[DFT-r2SCAN] W_Ni substitutional defect at the Σ9 (221)[1-10] symmetric tilt GB in NiAl (CsCl type), optimal segregation site, A = 0.74 nm² per solute atom: distance from the W solute to the nearest Ni atom = 2.53 Å, distance from the W solute to the nearest Al atom = 2.57 Å, Q_Bader(W solute) = -2.56 e, magnetic moment of the W solute (Hirshfeld) = 0.00 μ_B, V_Vor(W solute) = 13.0 Å³